| Compound | Case | Theory | Remark | Result |
|---|---|---|---|---|
| an O vacancy near the interface of amorphous Al2O3 on amorphous InGa3Zn2O8 | 5.0 Å into the amorphous InGa3Zn2O8 from interface 2, at a site bonded to 2 Ga + 2 Zn | DFT (r2SCAN) | one site in one model; a metastable level in HSE06; the glass itself may hold the carrier; the same calculation in HSE06 missed its lab check | E_t − E_v (+1/0), a-InGa3Zn2O8 1.57 eV |
| adsorbate-free Cu(111) | surface Cu atom (bonded to 9 Cu, and to Al of the adsorbate; 0.1 Å below the adsorbate-free surface's top heavy atom) beside intact adsorbed AlCl3, coverage 1.14 per nm² | r²SCAN on r²SCAN+rVV10 geometries | - | ground-state Bader charge of Cu -0.40 e; final-state Bader charge of Cu, including the core-hole charge 0.09 e |